Calculated properties

CInNbTi (P-6m2, no. 187), point defect N(C), 1 in 8 / DFT (PBE) / density of states within about 0.4 eV of the Fermi level 0.410 states/eV per atom
face-centered tetragonal In, point defect Zn(In), 1 in 27 / DFT (PBEsol) / density of states within about 0.4 eV of the Fermi level 0.429 states/eV per atom
MoSi8W3 (Cmmm, no. 65) / DFT (PBE) / density of states within about 0.4 eV of the Fermi level 0.134 states/eV per atom
Ba2KNb3O9 (P-3m1, no. 164), point defect W(Nb) (site 2 of 2), 16.7% W / DFT (PBEsol) / density of states within about 0.4 eV of the Fermi level 0.217 states/eV per atom
N4Ta3W (P-6m2, no. 187), point defect Bi(Ta) (site 2 of 2), 1 in 12 / DFT (PBEsol) / density of states within about 0.4 eV of the Fermi level 0.259 states/eV per atom
CSi (C2, no. 5) / PBE+D3 / density of states within about 0.4 eV of the Fermi level 0.188 states/eV per atom
gamma-FeH2Ti (Cmmm, no. 65) / optB86b-vdW (remark: doubtful) / density of states within about 0.4 eV of the Fermi level 0.670 states/eV per atom
Cu4ScY3 (Im-3m, no. 229) / DFT (PBEsol) / density of states within about 0.4 eV of the Fermi level 0.736 states/eV per atom / shear modulus (Hill average) 37.39 GPa / Young's modulus (Hill average) 97.35 GPa / highest zone-centre vibration of the computed cell 177.2 cm⁻¹ / Poisson's ratio (Hill average) 0.302 / longitudinal speed of sound in a polycrystal 4.640 km/s
NbSi4Ti (F222, no. 22) / DFT (PBE) / density of states within about 0.4 eV of the Fermi level 0.287 states/eV per atom
TiMoTe4 (P-6m2), As substituting for Te (next to 3 Ti), 1 in 16 / DFT-LDA / density of states within about 0.4 eV of the Fermi level 0.429 states/eV per atom
Al3As3V2 (R32, no. 155) / DFT (PBE) / density of states within about 0.4 eV of the Fermi level 0.613 states/eV per atom / spin polarisation near the Fermi level -11.57 % / largest spin moment on one atom 1.064 μB
NaTlIn2C2 (P-6m2), Cd substituting for Tl, 1 in 4 / WC / density of states within about 0.4 eV of the Fermi level 0.283 states/eV per atom